First-principles data

* amorphous InGaZnO4 of low density (5.24 g/cm³), Ga atom (bonded to 4 O; 3.92 Å from the defect) at an O vacancy (charge 0; the missing O was bonded to 1 In, 1 Ga and 1 Zn; nearest metals Zn at 1.6 Å, Ga at 1.8 Å, In at 2.5 Å, Zn at 2.6 Å and In at 3.1 Å): LAK on r2SCAN geometries (remark: such values missed their lab check; a learned potential made the glass) ⁷¹Ga NMR quadrupolar coupling parameter C_Q -11.2 MHz